Crystal  System  Functional  Remark  Result
one Se atom on free-standing graphene with a divacancy whose 4 rim atoms are replaced by O  -  r2SCAN+rVV10  barely checked against measurements  atomic binding energy at the strongest binding site (free-atom reference, exothermic positive) 1.32 eV
Si2H6* → SiH3SiH2* + H* on Co/Si-terminated CoSi(100) with 1.3 iPr-amd per nm²  1.56 nm² cell, iPr-amd: N,N'-diisopropylacetamidinate  harmonic transition-state theory on rev-vdW-DF2  this method missed its lab check on clean surfaces' barriers  300 °C reverse rate constant per site at unit coverages, log10(k/s⁻¹) 3.7; decadic logarithm of the reactive sticking coefficient at 300 °C in the absence of blocking by the layer 0.0
α-cristobalite SiO2(101) surface with 4.9 single silanol groups per nm²  band of the rock of CH3 bonded to N (mixed with the antisymmetric deformation of CH3 bonded to N; Si-N stretch of N bonded to two C and Si; the highest in wavenumber of 4 such; one mode per cell) at the reacting site after the step O-SiMe3* + SiH(NMe2)3 → O-SiH(NMe2)2* + SiMe3(NMe2) (earlier: SiMe3(NMe2) binds at O-H and loses NMe2 as HNMe2), cell area 1.6 nm²  rev-vdW-DF2  not checked against measurements; the product may have lower forms  IR intensity per cell with the field normal to the surface 8.5 km/mol
amorphous In2O3  In atom (bonded to 6 O at 2.06 to 2.25 Å), defect-free, quenched sample 6  HSE06 on r2SCAN geometries  such values missed their lab check, which had only other elements; a learned potential made the glass  quadrupole coupling constant C_Q of ¹¹⁵In -128 MHz